Computed values

CaFCl (space group P63/mmc)
functional: HSE06@PBE
calculated energy gap: 7.3 eV

ordered PbS$_{0.5}$Se$_{0.5}$(11$\bar{2}$0) slab (space group P3m1), 6.3 Å thick film
functional: optB88-vdW
conduction band minimum below the vacuum level: 4.2 eV

ordered AlP$_{0.2}$Sb$_{0.2}$As$_{0.6}$ (space group P1), neutral vacancy on the Al sublattice (VAl) (next to 2 As and 2 P), calculated in a cell of 30 atoms
functional: HSE06
largest on-site spin moment: 0.244 Bohr magnetons

Ti$_{2}$ReRu (space group Fm$\bar{3}$m)
functional: GGA-PBE
N(E) within ~0.2 eV of E$_{F}$: 0.742 states/eV per atom
mean carrier speed at the Fermi energy: 4.531 10⁵ m/s